DFT results

Calculations on GaEt3 adsorbed on α-cristobalite SiO2(101) with 2.4 OSiMe3 and 2.4 OH per nm² (coverage 0.61 per nm², intact) with RPBE-D3//r2SCAN+rVV10 (remark: not checked against measurements; distant slab atoms move, so it may depend on the cell's size; one of several forms of this termination) yield an adsorption energy (negative if bound) of -0.61 eV.
Calculations on a N_i center in ceria (CeO2) with hybrid DFT (HSE06) yield a distance from the N atom to its nearest neighbour, O (charge +3) of 1.26 Å, a distance from the N atom to its nearest neighbour, O (charge +2) of 1.34 Å, a distance from the N atom to its nearest neighbour, O (charge +1) of 1.42 Å and a distance from the N atom to its nearest neighbour, O (charge -1) of 1.37 Å.
With HISS, we obtain for Sn_In with added H near the a-HfO2/a-In2O3 interface (0.3 Å into the amorphous In2O3 from interface 1) (remark: one site in one model; its depth differs with its charge; not checked against measurements) a binding energy (positive if bound) relative to a free H atom (Fermi level at the VBM of amorphous In2O3) of 6.06 eV, a binding energy (positive if bound) relative to a free H atom (Fermi level at mid-gap of amorphous In2O3) of 4.57 eV and a binding energy (positive if bound) relative to a free H atom (Fermi level at the CBM of amorphous In2O3) of 3.09 eV.
With DFT (r2SCAN), we obtain for Ru_i in amorphous Zn2SiO4 (charge 0, mean over cells) (remark: not checked against measurements; a learned potential made the glass; charge or spin leaves the guest in some cells; an electronic state is unsure; may be too low, as a lower state was found) a barrier to migrate 10 Å from its lowest site of 2.75 eV.
With a collision-limit estimate on CCSD(T)//PBE0-D3(BJ), we obtain for the gas-phase reaction Li(acnac) → Li + acnac (acnac: 4-methylamino-3-penten-2-onato) (remark: not checked against measurements) a log10 of an upper bound on the high-pressure rate constant in s⁻¹ (200 °C) of -30.7, a log10 of an upper bound on the high-pressure rate constant in s⁻¹ (300 °C) of -22.4 and a log10 of an upper bound on the high-pressure rate constant in s⁻¹ (400 °C) of -16.5.
Calculations on Sn_Mo in free-standing monolayer 2H-MoS2 with rev-vdW-DF2 (remark: such values missed their lab check) yield a transition level above valence band (-1/-2) of 1.79 eV, a transition level below conduction band (-1/-2) of -0.07 eV and a transition level relative to the vacuum level (-1/-2) of -4.37 eV.
Calculations on the gas-phase reaction NbCl4(NEtMe) → NbCl4 + NEtMe with ωB97M(2)//PBE0-D3(BJ) (remark: not checked against measurements) yield a bond dissociation enthalpy at 298 K of 257.6 kJ/mol.
With HSE06 on r2SCAN geometries, we obtain for an O atom (bonded to 2 In and 2 Zn; 3.02 Å from the defect) at interstitial H (charge -1; as H on metal; nearest metals Zn at 1.6 Å, Ga at 1.8 Å, Ga at 2.7 Å, In at 3.1 Å and Ga at 3.3 Å) in amorphous InGaZnO4 (remark: such values missed their lab check; a learned potential made the glass; usually not the lowest form at this charge; the sign means little, as η is near 1) a quadrupole coupling C_Q of ¹⁷O of -1.30 MHz.
With hybrid DFT (HSE06), we obtain for a Fe_Si center in beta-N4Si3 (with the pure elements as reservoirs) (remark: a hybrid suits this metal reservoir poorly; not checked against measurements) a formation energy with Fermi level in mid gap of 2.75 eV, a most stable charge with Fermi level in mid gap of -1 e, a formation energy with Fermi level at valence band top (charge 0) of 5.02 eV, a formation energy with Fermi level at valence band top (charge -1) of 5.63 eV and a formation energy with Fermi level at valence band top (charge -2) of 9.34 eV.
Calculations on tris(tert-butoxy)(hydroxy)silane adsorbed on bare Mo(110) surface (1.12 nm² cell, gas at 10 Pa) with transition-state theory on rev-vdW-DF2//r2SCAN+rVV10 (remark: this method missed its lab check on desorption; crowded by its periodic images; the adsorbed molecule has a nearly broken bond) yield a log10 of the equilibrium fractional coverage by the intact molecule, ignoring reactions (250 °C) of -0.7.
Calculations on the aqueous conversion of [Sb(C3H2O4)(OH)2(H2O)]⁻ (seesaw, singlet, ligand bound by 1 carboxyl O) to [Sb(C3H2O4)(OH)2]⁻ (seesaw, singlet, ligand bound by 2 carboxyl O) (balanced by liquid water; ligand, in any protonation state: malonate) with ωB97M-V/SMD//B3LYP-D4 with 12 explicit outer waters and a learned potential's vibrations (remark: not checked against measurements; unsure by about 10 kJ/mol) yield a standard Gibbs energy change at 25 °C of 8.0 kJ/mol.
With binary-encounter-Bethe (BEB) theory on Hartree-Fock orbitals with an ωB97M-V threshold, we obtain for gaseous SiH2FBr (name: bromofluorosilane) (remark: not checked against measurements) a peak total electron-impact ionization cross section of 7.93 Å² and an electron energy at the peak of the ionization cross section of 73 eV.